DFT results

With r2SCAN, we obtain for GaSi₂ (R-3m) a magnetic moment per atom of 0.00 Bohr magnetons per atom.

With r2SCAN, we obtain for Cu₂HfO₃ (R3c) a magnetic moment per atom of 0.00 Bohr magnetons per atom.